DFT results

Within DFT-PBEsol, trigonal MoNTi (space group P3m1, No. 156) is found to have a lowest optical phonon frequency at Γ (imaginary shown as negative) of 200.1 1/cm, a phonon contribution to the basal-plane electrical resistivity at room temperature of 16.88 μΩ-cm, an e-ph resistivity at room temperature (I ∥ c) of 14.30 μΩ-cm, a λe-ph of 0.366 and an electronic mean free path at room temperature of 7.533 nm.